| crystal | symmetry | system | method | remark | result |
|---|---|---|---|---|---|
| FrK2As | Fm-3m | (110) surface, 5.9 Å thick film | HSE | doubtful: it includes the strain energy of another functional's geometry | γ_surf 0.13 J m⁻² |
| ZrCoCu2 | I4/mmm | - | HSE | - | computed band-gap energy 0.00 eV |